Simulation summary

crystal & case & theory & remark & total electron-impact ionization cross section at 100 eV [Å²] & total electron-impact ionization cross section at 200 eV [Å²] & total electron-impact ionization cross section at 500 eV [Å²] & total electron-impact ionization cross section at 1000 eV [Å²] \\
\hline
gaseous SiH2(OMe)2 & name: dimethoxysilane & binary-encounter-Bethe (BEB) theory on Hartree-Fock orbitals with an ωB97M-V threshold & not checked against measurements & 11.5 & 9.43 & 5.66 & 3.46 \\
gaseous SOCl2 & name: thionyl chloride & binary-encounter-Bethe (BEB) theory on Hartree-Fock orbitals with an ωB97M-V threshold & not checked against measurements & 9.56 & 7.70 & 4.55 & 2.76 \\
gaseous NbO2Cl & name: chlorodioxoniobium & binary-encounter-Bethe (BEB) theory on Hartree-Fock orbitals with an ωB97M-V threshold & not checked against measurements; Hartree-Fock's electronic state may differ from DFT's & 9.64 & 8.02 & 4.89 & 3.01 \\
gaseous RhF2(NH2) & name: amidodifluororhodium & binary-encounter-Bethe (BEB) theory on Hartree-Fock orbitals with an ωB97M-V threshold & not checked against measurements; Hartree-Fock's electronic state may differ from DFT's; a ground state's spin is unsure & 8.91 & 7.95 & 5.15 & 3.25 \\